First-principles data

SiC (F-43m), Cr_Si at the Si core of the Lomer edge dislocation, Burgers vector 1/2⟨110⟩, line along ⟨110⟩, glide plane (001), core structure: 5/7 ring, one defect per 12.3 Å of line
functional: r2SCAN
remark: the crystal between the cell's cores is strongly sheared
distance from Cr to its nearest atom (at the core, charge 0): 1.98 Å
Löwdin charge of Cr (at the core, charge 0): 1.11 e
Hirshfeld moment of Cr (at the core, charge 0): 2.12 μB
distance of its best site from the core's centre (charge 0): 1.9 Å
excess Voronoi volume of its best site in the clean core (charge 0): 14.5 %

Si (Fd-3m), Si-site Cr impurity at the 90-degree Shockley partial dislocation, Burgers vector 1/6⟨112⟩, line along ⟨110⟩, glide plane (111), core structure: glide set, with the single-period reconstruction, one defect per 15.4 Å of line
functional: r2SCAN
distance from Cr to its nearest atom (in the bulk, charge 0): 2.41 Å
Löwdin charge of Cr (in the bulk, charge 0): 0.72 e
Hirshfeld moment of Cr (in the bulk, charge 0): 2.75 μB
relaxation volume (in the bulk, charge 0): 3.4 Å³